r²SCAN run on Ba3Sn3Bi4 (space group P2_1/m) finished: formation energy = -0.65 eV per atom
r²SCAN run on MnZn2 (space group I4/mmm) finished: formation energy = -0.08 eV per atom
r²SCAN run on Cs4Mg3F10 (space group Cmce) finished: formation energy = -3.44 eV per atom
r²SCAN+rVV10 run on BiSnGeO5 (space group P1) finished: formation energy = -1.64 eV per atom
r²SCAN+rVV10 run on Cu2HgSn2O4 (space group Cm) finished: formation energy = -1.23 eV per atom
r²SCAN run on Co2NbSi (space group Cmcm) finished: formation energy = -0.41 eV per atom
r²SCAN run on TiRuO4 (space group P-42_1m) finished: formation energy = -2.24 eV per atom
r²SCAN+rVV10 run on TaVSbTe6 (space group C2/c) finished: formation energy = -0.28 eV per atom
r²SCAN run on PtAlNbO6 (space group P-1) finished: formation energy = -2.24 eV per atom
r²SCAN run on c-BAs finished: formation energy = -0.10 eV per atom
r²SCAN run on CuV8O20 (space group P-1) finished: formation energy = -2.38 eV per atom
r²SCAN+U+rVV10 run on YFeO2(AsO4) (space group P2_1/m) finished: formation energy = -2.05 eV per atom